HISS + transition-state theory with r2SCAN prefactors run on H_i in a-Sn-Zn-O (Sn:Zn = 1:1), sample-averaged (remark: a learned potential made the glass; the activation energy is too high, to judge by measurements on In-Ga-Zn oxides) finished: activation energy E_a for diffusion of the defect with charge +1 between 100 and 400 °C = 1.28 eV
HISS + transition-state theory with r2SCAN prefactors run on H interstitial in amorphous In-Si-Zn-O (In:Si:Zn = 3:1:2), 145-atom model no. 1 (remark: a learned potential made the glass; the activation energy is too high, to judge by measurements on In-Ga-Zn oxides) finished: activation energy E_a for diffusion of the defect with charge +1 between 100 and 400 °C = 1.36 eV, lg(D_0 / cm² s⁻¹), charge state +1, Arrhenius fit over 100–400 °C = -0.9
r2SCAN + transition-state theory run on H interstitial in amorphous In-Ga-Zn-O (In:Ga:Zn = 1:3:6), 154-atom model no. 1 (remark: a learned potential made the glass; the activation energy is too high, to judge by measurements) finished: activation energy E_a for diffusion of the defect with charge +1 between 100 and 400 °C = 1.05 eV, lg(D_0 / cm² s⁻¹), charge state +1, Arrhenius fit over 100–400 °C = -1.6
HISS + transition-state theory with r2SCAN prefactors run on low-density amorphous InGaZnO4 (mass density 5.53 g/cm³) containing an H_i defect, 168-atom model no. 2 (remark: a learned potential made the glass; the activation energy is too high, to judge by measurements) finished: activation energy E_a for diffusion of the defect with charge +1 between 100 and 400 °C = 1.22 eV, lg(D_0 / cm² s⁻¹), charge state +1, Arrhenius fit over 100–400 °C = -1.5